r²SCAN with a full core hole run on reduced-density amorphous InGaZnO4 (ρ = 5.53 g cm⁻³), O atom (neighbours Ga at 1.81 Å (which has 4 O), Zn at 1.92 Å (4 O), In at 2.17 Å (4 O); 3.32 Å from the defect) at an O vacancy (charge 0; the missing O was bonded to 2 In and 1 Ga; nearest metals In at 1.5 Å, Ga at 1.7 Å, In at 2.5 Å, Zn at 3.2 Å and In at 3.5 Å), spectral broadening 1 eV, measured ZnO peak used as the energy calibration standard (remark: such values missed their lab check; a learned potential made the glass) finished: X-ray absorption onset E_onset at the O K edge (0.25 Mb criterion) = 532.20 eV, O K-edge XAS intensity-weighted average energy (IWAE, 528–548 eV) = 538.86 eV, energy of the 1st of 3 peaks in the oxygen K-edge X-ray absorption spectrum = 533.5 eV, O K-edge photoabsorption peak location (no. 2 of 3) = 538.6 eV, energy of the 3rd of 3 absorption maxima at the oxygen K edge = 542.9 eV